formula & case & theory & remark & result \\
\hline
low-cristobalite SiO$_2$(101) with 4.9 single silanol groups per square nanometre & reaction O-Mg(EtCp)* + O3 → O-Mg(EtCpO3)* (oxidant's insertion; following O-H* + Mg(EtCp)2 → O-Mg(EtCp)* + EtCpH; the grafted Mg is bonded to one O and one OH of the surface), lateral cell area of 1.63 nm² & transition-state theory on RPBE//r²SCAN+rVV10 & not checked against measurements; one determinant describes ozone poorly & log10(rate/s⁻¹) per free site from the gas at 1 Torr, 100 °C -9.1; log10(rate/s⁻¹) per free site from the gas at 1 Torr, 200 °C -7.0; log10(rate/s⁻¹) per free site from the gas at 1 Torr, 300 °C -5.6; log10(rate/s⁻¹) per free site from the gas at 1 Torr, 400 °C -4.5 \\
chlorine-terminated Ge(111) surface & reaction BH3(g) + Cl* → BH2* + HCl(g) (exchange with a surface group; the two bonds swap partners) at a surface Ge atom, lateral cell area of 1.25 nm² & transition-state theory on HSE06-D3(BJ)//r²SCAN+rVV10 with a ωB97M-V cluster correction & not checked against measurements & log10(rate/s⁻¹) per free site from the gas at 1 Torr, 300 °C -16.5; log10(rate/s⁻¹) per free site from the gas at 1 Torr, 400 °C -13.7; log10(rate/s⁻¹) per free site from the gas at 1 Torr, 500 °C -11.6 \\